Calculated properties

Formula & Symmetry & Theory & Exfoliation energy [meV/Å²] \\
\hline
S2Sb3 & C2/m & r²SCAN+D4 & 25.3 \\